Simulation summary

## AgInMgSr (I4/mmm)
DFT-r2SCAN results
remark: doubtful: it includes the strain energy of another functional's geometry
energy relative to the composition-weighted average of SrMg2Ag and SrIn2Ag in their P4/mmm forms: -33.59 meV/atom

## Sr2Mg3InAg2 (I4mm)
DFT-PBEsol results
remark: doubtful: the cell and its end members may not have kept one structure
energy relative to the composition-weighted average of SrMg2Ag and SrIn2Ag in their P4/mmm forms: -11.40 meV/atom